Q: What does PW91 give for the (001) surface of Zr2N (P42/mnm) (8.2 Å film) (remark: doubtful: it includes the strain energy of another functional's geometry)?
A: The surface formation energy is 2.20 J/m2.

Task: estimate the PBE+D4 result for ordered Al0.875Ga0.125Te0.5Se0.5 (No. 160).
Answer: calculated VBM–CBM gap 0.59 eV

Task: estimate the DFT (PBE) result for an InNPSc(11-20) slab (No. 160) (t_film = 3.8 Å) (remark: doubtful: it includes the strain energy of another functional's geometry).
Answer: surface formation energy 0.43 J/m2

Q: What does PET-MAD-S 1.6 (machine-learned potential) give for Ag3AsCa3P2 (No. 189) (remark: without LO-TO splitting)?
A: The maximum zone-center phonon frequency (no LO-TO splitting) is 259 cm^-1.